First-principles data

Q: What does r2SCAN ΔSCF on r2SCAN+rVV10 geometries give for a surface Zr atom (bonded to 6 O, and to Cl of the adsorbate; 1.1 Å below the adsorbate-free surface's top heavy atom; one of 2 alike) beside intact adsorbed AlCl3 on clean (-111)-oriented monoclinic ZrO2 surface (surface coverage 0.75 nm⁻²) (remark: its lab check passed, but had no case like this; its calibration, in a metal, may not carry over; at best metastable, as a reacted form is lower; less sure for a transition metal in a compound)?
A: The E_B(Zr 3d5/2) (adsorbate-free surface E_vac = 0, calibrated to one experimental line) is 186.88 eV.

Task: estimate the HSE06 hybrid DFT result for the magnesium–oxygen complex (Mg_Si–O_i) in 4H-carborundum (lowest-energy configuration for each charge state) (remark: not checked against measurements).
Answer: formation energy relative to the unstrained crystal at -1.5% hydrostatic volume strain, defect charge 0 348 meV, formation energy relative to the unstrained crystal at +1.5% hydrostatic volume strain, defect charge 0 -342 meV, formation energy at -2% (001) biaxial strain relative to the unstrained crystal, q = 0 650 meV, formation energy at +2% (001) biaxial strain relative to the unstrained crystal, q = 0 -684 meV, formation energy at -1% strain under [100] uniaxial stress relative to the unstrained crystal, charge state 0, energetically most favourable orientation 117 meV and formation energy at +1% strain under [100] uniaxial stress relative to the unstrained crystal, charge state 0, energetically most favourable orientation -145 meV